DFT results

## manganese selenide (P63/mmc)
WC results
highest spin moment of any atom: 3.917 μB

## Ga2InP3 (P3m1)
GLLB-SC results
electron effective mass: 0.11 mₑ

## zinc-blende gallium arsenide (F-43m), shear strain of +4.5% between the [110] and [001] directions
PBE0@PBE results
computed energy band gap: 1.48 eV
measured: unstrained GaAs (cubic, F-43m): band gap = 1.42 eV (direct)

## Al3NP2 (I-4m2)
PBEsol results
remark: doubtful
orientationally averaged effective hole mass (harmonic average): 0.360 mₑ